Computed values

MnRh2Zn (Fm-3m)
functional: r²SCAN
reflectivity at 450 nm: 53 %
reflectivity at 550 nm: 54 %
reflectivity at 633 nm: 56 %
reflectivity at 650 nm: 56 %

AgP2 (P21/c)
functional: r²SCAN
hole mass along the b-axis: 0.24 m_0
hole effective mass at 9° from the normal to the ab plane: 0.29 m_0
mh* (9° from a): 1.6 m_0

NiRu4Ir5 (P4/mmm)
functional: r²SCAN
Ni-projected spin moment magnitude from a calculation with spin-orbit coupling: 0.52 μ_B
net spin magnetisation including spin-orbit coupling: 0.62 μB per formula unit

Tl2Sm2NpS6 (C2/m)
functional: r2SCAN+rVV10
minimum neptunium–sulfur bond distance d_min: 2.70 angstrom
minimum samarium–sulfur bond distance d_min: 2.79 angstrom
minimum thallium–sulfur bond distance d_min: 3.20 angstrom

La5YS6 (C2/m)
functional: r²SCAN
imaginary part of the interband dielectric function at 3 eV: 1.9
imaginary part of the interband dielectric function at 5 eV: 3.9

AgCrTiS4 (P2)
functional: r²SCAN
E(VB) − E(VB−1) in the spin channel of the valence-band maximum: 0.17 eV

Mg30CoCrO32 (P4/mmm)
functional: r2SCAN+U
energy separation between the spin-up and spin-down valence band maxima: 0.72 eV
opposite-spin conduction band edge above the CBM: 0.78 eV

NbRu6Ga5 (Cmmm), 99Ru Mössbauer spectrum
functional: r²SCAN
average isomer shift relative to Ru metal: -0.51 mm/s

Ca2YMg9 (R-3m)
functional: r²SCAN
hyperbolic window width: 0.00 eV
average interband ε₂ between 800 and 2500 nm: 45

Hf5Zn4Al (P4/mmm)
functional: r²SCAN
unscreened Drude plasma energy: 2.84 eV
smallest principal Drude plasma energy ħω_p: 1.80 eV
energy of the lowest plasmon mode: 16.29 eV
solar absorptance of an opaque sample: 44 %
fraction of daylight transmitted by a 10-nm-thick film: 18 %
hyperbolic window width: 0.00 eV

CuGaCr4S8 (F-43m)
functional: r²SCAN
Pugh's ratio B/G: 2.02
speed of sound (longitudinal): 6.31 km s⁻¹
S-wave velocity VS: 3.45 km s⁻¹
mean sound velocity vm: 3.84 km s⁻¹
θD: 440 K
κph,min: 1.1 W/m·K

Ra2CaOsO6 (Fm-3m), 189Os Mössbauer spectrum
functional: r²SCAN
Os isomer shift relative to a ¹⁸⁹Ir source: -0.96 mm/s